Calculated properties

Calculations on Hf2Sb3Te (space group Cm) with r2SCAN+rVV10 yield a bulk modulus of 85 GPa.

With r2SCAN, we obtain for intermetallic Ti$_2$NiPtAl$_2$ (space group P-6m2) a bulk modulus of 158 GPa.

With r2SCAN+U, we obtain for copper magnesium nickel oxide (CuMg$_{14}$NiO$_{16}$) (space group P4/mmm) a bulk modulus of 170 GPa.

Calculations on B19 MoIr with r2SCAN yield a bulk modulus of 332 GPa.

With r2SCAN, we obtain for hafnium iridium gallium germanide (Hf$_3$Ir$_3$GaGe$_2$) (space group P-62m) a bulk modulus of 213 GPa.

With r2SCAN+U, we obtain for MnGa2MoO6 (space group C2/c) a bulk modulus of 169 GPa.

Calculations on magnesium chromium fluoride (MgCr$_2$F$_{12}$) (space group P-1) with r2SCAN+U+rVV10 yield a bulk modulus of 22 GPa.

With r2SCAN, we obtain for intermetallic SrMg$_3$Al$_8$ (space group P3m1) a bulk modulus of 61 GPa.

With r2SCAN, we obtain for Cu$_2$CdSiSe$_2$S$_2$ (space group C2) a bulk modulus of 74 GPa.

Calculations on Ta6Nb5Rh (space group Immm) with r2SCAN yield a bulk modulus of 199 GPa.

Calculations on 1T-tantalum disulphide (space group P-3m1) with r2SCAN+rVV10 yield a bulk modulus of 49 GPa.

With r2SCAN, we obtain for intermetallic TaW (space group Imma) a bulk modulus of 255 GPa.